DFT results

Q: What does r2SCAN+rVV10 give for a surface Ta atom (bonded to 10 Ta, and to Si of the adsorbate; level with the adsorbate-free surface's top heavy atom) beside reacted SiH3(NiPr2) (split into C6H14NSi (on Ta) and 3 × H (on Ta)) on clean Ta(110) surface (at a coverage of 0.81/nm²) (remark: other products may be lower)?
A: The shortest Ta-Ta bond distance is 2.73 angstrom, the length of the longest tantalum–tantalum bond is 3.60 angstrom and the Ta(surface)-Si(adsorbate) bond distance is 2.53 angstrom.